compound  space group  theory  ħω_p (intraband, unscreened) [eV]  lowest bulk plasmon energy [eV]  quasi-static Q_LSPR (−ε1/ε2) at 633 nm  fraction of incident sunlight absorbed by an opaque specimen [%]  light transmittance τv of a 10 nm layer [%]  average interband ε₂ between 800 and 2500 nm
Tl₃Dy  Pm-3m  DFT (r2SCAN)  6.51  10.90  1.0  24  24  49